Computed values

| Compound | Symmetry | System | Method | Remark | Result |
|---|---|---|---|---|---|
| MnTe | P63/mmc | at 6 GPa | DFT (PBEsol) | - | relative volume change -13.49 % |
| FeCl3 (ferric chloride) | - | ultrathin sheet | LDA+U | - | theoretical bandgap energy 1.7 eV |
| AlCu2ScO4 | P-3m1, no. 164 | - | DFT (PBEsol) | - | volume per atom 11 Å3/atom |
| TaTi2VSi4 | Pmmm | -2.4% biaxial strain in the (001) plane | DFT (PBE) | - | lattice constant a 3.441 Å; unit-cell parameter b 4.321 Å; unit-cell parameter c 7.663 Å; mass density 6.411 g cm⁻³; mean nearest-neighbour (NN) spacing 2.554 Å; shortest Si–X distance (X in the first shell) 2.531 Å |
| Co2GaSn | P4/mmm | at 3 GPa | DFT-LDA | doubtful: the average over energy may be far from the value at the Fermi level itself, and can even change the other way | electronic DOS in a window of about ±0.2 eV centered on the Fermi energy 0.461 states/eV per atom; spin polarization ratio near the Fermi energy 10.54 % |
| AuAg2Sb | P-6m2 | - | DFT (PBEsol) | - | lowest zone-centre optic mode frequency (negative when imaginary) 30.30 cm^-1 |
| ZrGeSi2O8 | P2/m, no. 10 | - | DFT (PBEsol) | - | theoretical bandgap energy 1.3 eV |
| ScTeCl | - | ultrathin sheet, -2% uniaxial strain along a shortest lattice vector | PW91 | - | EA 5.0 eV |
| Pb2FeBiO6 | P4/mmm | - | DFT (PBEsol) | - | mass density 9.472 g cm⁻³; mean nearest-neighbour (NN) spacing 2.111 Å; lattice constant a 4.104 Å; unit-cell parameter c 8.068 Å; average of the 6 shortest interatomic distances from the Bi site 2.100 Å |
| Ge3S2Se | I4/mmm, no. 139 | - | SevenNet-0 (machine-learned potential) | - | lowest zone-centre optic mode frequency (negative when imaginary) -169.5 cm^-1 |
| NbMnSi | P-62m | +1.5% biaxial strain in the (0001) plane | DFT (PBEsol) | - | magnetic moment 0.2 μB per atom |
| ScAgSe2 | P4/mmm, no. 123 | - | PW91 | - | formation enthalpy -1.0 eV atom⁻¹ |
| cubic rubidium manganese fluoride | - | on the lattice of RbVF3 | DFT (PBE) | - | theoretical bandgap energy 3.0 eV |
| VCaBaO4 | I4mm, no. 107 | +3% biaxial strain in the (100) plane | PET-OMat-S (machine-learned potential) | - | volume per atom 15 Å3/atom |
| Ti4CN3 | Pmmm, no. 47 | - | MACE-MPA-0 (machine-learned potential) | - | formation enthalpy -1.6 eV atom⁻¹ |
| Ta3VO10 | Pm | +3% biaxial strain in the (001) plane, other dimensions held | DFT (r2SCAN) | - | theoretical bandgap energy 1.7 eV |
| ZrSSe | P21/m, no. 11 | - | PBE+D3(BJ) | - | volume per atom 23 Å3/atom |
| cubic perovskite calcium ruthenium trioxide | - | - | DFT (PBEsol) | not the ground state; doubtful | maximum local spin moment 0.949 Bohr magnetons |
| Hf3WSi2 | C2 | - | PET-MAD-S 1.6 (machine-learned potential) | - | volume per atom 17 Å3/atom |
| NbRuSr2O6 | I4/m, no. 87 | - | MACE-MPA-0 (machine-learned potential) | without LO-TO splitting | highest optical phonon frequency at Γ 683 cm^-1 |
| InBPSb | R3m, no. 160 | - | PET-OMAD-S (machine-learned potential) | - | volume per atom 21 Å3/atom |
| La2PbSnS6 | P21/c | -1.2% uniaxial strain along [100] | DFT (PBEsol) | - | theoretical bandgap energy 0.0 eV |
| Sc2PbB2O7 | R32, no. 155 | - | DFT (PBE) | - | volume per atom 17 Å3/atom |
| In2Ga3AlAs6 | Cm | +1.5% biaxial strain in the (001) plane | DFT (PBEsol) | - | lattice constant a 15.46 Å; unit-cell parameter b 4.152 Å; unit-cell parameter c 9.677 Å; mass density 5.092 g cm⁻³; mean nearest-neighbour (NN) spacing 2.491 Å; shortest In–X distance (X in the first shell) 2.589 Å |